Q: What does PBE give for BaSnHf2O6 (P4/mmm) (remark: doubtful)?
A: The directionally averaged hole effective mass (harmonic mean) is 1.443 m₀.

Task: estimate the PBEsol result for RhCu (Pm-3m) (remark: doubtful: differences from other cells or methods may come from unequal k-meshes, smearings or other settings).
Answer: net magnetization 0.25 μB/atom